First-principles data

Ti4CrAlC2 [P-6m2] by DFT (PBEsol) -> density of states within about 0.2 eV of the Fermi level 0.504 states/eV per atom, spin polarisation near the Fermi level 33.75 %, shear modulus (Hill average) 93.84 GPa, Young's modulus (Hill average) 231.7 GPa, elastic constant C11 311.0 GPa, elastic constant C12 81.48 GPa
Heusler Co2MnGa(110) surface, thickness t = 8.0 Å by vdW-DF-cx -> density of states within about 0.2 eV of the Fermi level 1.018 states/eV per atom, spin polarisation near the Fermi level 21.48 %, largest spin moment on one atom 3.174 μB
Ti3ZnAl2 [P4/mmm], (110) surface, 7.9 Å film by DFT-LDA -> density of states within about 0.2 eV of the Fermi level 1.156 states/eV per atom
ZrNb2Mo2(001) surface [Cmcm], thickness t = 7.0 Å by HSE03 -> density of states within about 0.2 eV of the Fermi level 0.971 states/eV per atom
MnPdAl2(110) surface [P4/mmm], thickness t = 8.0 Å by DFT (PBEsol) -> density of states within about 0.2 eV of the Fermi level 0.537 states/eV per atom, spin polarisation near the Fermi level -19.70 %, largest spin moment on one atom 2.844 μB
LaNiCuSi2 [P4/nmm], (100) surface, 6.1 Å film by r2SCAN+rVV10 -> density of states within about 0.2 eV of the Fermi level 0.630 states/eV per atom
MoRh4Pt4(100) surface [I4/mmm], thickness t = 16.3 Å by hybrid DFT (HSE06) -> density of states within about 0.2 eV of the Fermi level 0.741 states/eV per atom
Y2PdSe [R-3m], (11-20) surface, 3.9 Å film by DFT (PBEsol) -> density of states within about 0.2 eV of the Fermi level 0.614 states/eV per atom
OsAl, thin (110)-oriented layer, roughly 11 angstroms thick by PBEsol+SOC -> density of states within about 0.2 eV of the Fermi level 0.817 states/eV per atom
LaRhGe [C2/m] by optPBE-vdW -> density of states within about 0.2 eV of the Fermi level 0.493 states/eV per atom
TaMoS3Se [Cm], nanosheet, 2 layers thick by DFT-LDA -> density of states within about 0.2 eV of the Fermi level 0.500 states/eV per atom
TaRhCoZn(110) surface [F-43m], thickness t = 4.2 Å by optPBE-vdW -> density of states within about 0.2 eV of the Fermi level 0.562 states/eV per atom, largest spin moment on one atom 0.000 μB
Zr4SnC2Se [P-6m2] by HSE03 -> density of states within about 0.2 eV of the Fermi level 0.327 states/eV per atom
Rh5Cu(110) surface [P4/mmm], thickness t = 3.8 Å by DFT (PBEsol) -> density of states within about 0.2 eV of the Fermi level 2.225 states/eV per atom
Nb3Mo2Ru, thin (010)-oriented layer, approx. thickness: 14 Å, orientation: {110} (parent cubic basis), substitution: Pt for outermost Ru by DFT (r2SCAN) (remark: doubtful) -> density of states within about 0.2 eV of the Fermi level 0.681 states/eV per atom
Ru3Ir2NiAl2, (110) film, about 8 Å thick (on the ordered crystal's own axes) by TASK -> density of states within about 0.2 eV of the Fermi level 0.934 states/eV per atom
In2Sn5(010) surface [Immm], thickness t = 11.2 Å by hybrid DFT (HSE06) (remark: doubtful) -> density of states within about 0.2 eV of the Fermi level 0.412 states/eV per atom
PtNiAl2 [Fm-3m], (110) surface, 6.3 Å film by DFT (r2SCAN) -> density of states within about 0.2 eV of the Fermi level 0.410 states/eV per atom
LaSc2In3 [P4/mmm], (101) surface, 10.3 Å film by LDA (VWN) -> density of states within about 0.2 eV of the Fermi level 0.964 states/eV per atom
Ni7GaP2(100) surface [I4/mmm], thickness t = 3.6 Å by optPBE-vdW -> density of states within about 0.2 eV of the Fermi level 0.925 states/eV per atom
Sc2ZrZn [P4/mmm] by hybrid DFT (HSE06) -> density of states within about 0.2 eV of the Fermi level 0.781 states/eV per atom
AgAl3(110) surface [P4/nmm], thickness t = 8.1 Å by DFT (r2SCAN) -> density of states within about 0.2 eV of the Fermi level 0.415 states/eV per atom
SrGa5(11-20) surface [P6/mmm], thickness t = 4.6 Å by optB88-vdW (remark: doubtful) -> density of states within about 0.2 eV of the Fermi level 0.435 states/eV per atom
TiMo2 [I4/mmm], (110) surface, 8.8 Å film by hybrid DFT (HSE06) -> density of states within about 0.2 eV of the Fermi level 0.631 states/eV per atom